First-principles data

GaAlN2 in Pna21, (010) surface, 15.7 Å film / DFT-HSE06 / ionization potential 6.61 eV
Ge2Si5 in #12, Al-on-Si substitution (site 3 of 5), 1 in 30 / DFT-HSE06 / calculated largest gap near EF 0.951 eV / calculated HOMO-LUMO gap 0.000 eV
ordered Sc0.5Al0.5N, film, in (001) orientation,, about 8 Å thick ({100} on the underlying cubic axes), with In for the outermost Sc / HLE17 / calculated minimum direct band gap 1.382 eV
Zr2O(110) slab in #58, 11.4 Å film / DFT-PBEsol / work function 3.44 eV